Simulation summary

formula & space group & system & theory & remark & ΔE_sub [eV] \\
\hline
Mg₂SiO₄ & P3̄m1 & bromine incorporated on the oxygen sublattice (site 1 of 2), 1 in 24 & MACE-MPA-0 (machine-learned potential) & - & 7.0 \\
MgAgAs-type TiPtGe & - & gold incorporated on the titanium sublattice, 1 in 8 & DFT-LDA & doubtful: it includes the strain energy of another functional's geometry & 4.2 \\
ordered W₀.₅Mo₀.₅STe & R3m & chromium incorporated on the molybdenum sublattice, 1 in 4 & r2SCAN meta-GGA & doubtful: it includes the strain energy of another functional's geometry & 0.9 \\
InGa₃Al₂As₆ & C2 & zinc incorporated on the gallium sublattice (site 1 of 2), 1 in 12 & r2SCAN meta-GGA & doubtful & 0.8 \\